Simulation summary

gaseous SeO3⁻, doublet, anion of: selenium trioxide
functional: ωB97X-D3(BJ)
Hirshfeld charge on Se: 0.40 e
Hirshfeld charge on each O atom: -0.47 e
Se Hirshfeld spin population: 0.34
spin population (Hirshfeld) of each oxygen atom: 0.22